Computed values

At the r²SCAN level, CuPdP2O7 in C2/c shows a vibrational free energy F_vib at T = 50 K of 91 meV/atom, a vibrational free energy F_vib at T = 100 K of 89 meV/atom, a vibrational free energy F_vib at T = 200 K of 81 meV/atom, a vibrational free energy F_vib at T = 298 K of 67 meV/atom, a vibrational free energy F_vib at T = 600 K of -8 meV/atom and a vibrational free energy F_vib at T = 1000 K of -158 meV/atom.